Formula, Space group, System, Method, Remark, Result
Ge3Ni5, "C2/c, No. 15", -, r2SCAN, -, magnetization M 0.00 Bohr magnetons per atom
LiGeSi3As4, P2/m, -, r2SCAN+rVV10, -, weighted surface energy γ̄ (Wulff shape) 0.40 J m⁻²; fraction of the Wulff shape covered by the predominant {hkl} family 37 %; flatness of the equilibrium crystal shape 1.47; elongation of the equilibrium crystal habit 2.41; degree of sphericity of the equilibrium crystal habit 0.77; formation energy ΔEf for a 5 nm crystallite -0.103 eV per atom
Ca2F18Na3Th3, "I-43m, No. 217", (310) slab, r2SCAN+rVV10, perhaps lowered by a distortion, surface energy per unit area 0.80 J m⁻²
chalcopyrite-type LiN2P, -, -, r2SCAN+rVV10, -, elastic shear modulus 107 GPa; elastic modulus (E) 258 GPa